Simulation summary

* Hg2As3Br (No. 15), at 600 K: r2SCAN+rVV10 median speed (heat carriers along the worst direction) 0.90 km/s, median lifetime (heat carriers along the worst direction) 9.6 ps
* CsCr5S8 (C2/m), at 300 K: r²SCAN median speed (heat carriers along the worst direction) 1.8 km/s, median lifetime (heat carriers along the worst direction) 28 ps
* PbZrS3 (No. 62), at 300 K: r²SCAN median speed (heat carriers along the best direction) 1.6 km/s, median lifetime (heat carriers along the best direction) 3.7 ps
* tetragonal BiOCl (P4/nmm), at 300 K: r2SCAN+rVV10 median speed (heat carriers along the worst direction) 1.4 km/s, median lifetime (heat carriers along the worst direction) 26 ps
* GdUH2I4 (P-6m2), at 300 K: r2SCAN+rVV10 median speed (heat carriers along the worst direction) 1.3 km/s, median lifetime (heat carriers along the worst direction) 88 ps
* Cu2HfTeSeS (C2/m), at 300 K: r²SCAN median speed (heat carriers along the best direction) 1.5 km/s, median lifetime (heat carriers along the best direction) 21 ps
* GaTe (No. 160), at 300 K: r2SCAN+rVV10 median speed (heat carriers along the worst direction) 0.86 km/s, median lifetime (heat carriers along the worst direction) 88 ps
* FrAuSiS3 (No. 12), at 300 K: r2SCAN+rVV10 median speed (heat carriers along the worst direction) 0.77 km/s, median lifetime (heat carriers along the worst direction) 11 ps